brannerite-type ZnV2O6 (C2/m), Zn_V center, optimal growth conditions for forming the defect; r2SCAN with HSE06 band edges (remark: further charges may be stable); energy of defect formation with the Fermi level at the gap centre 4.26 eV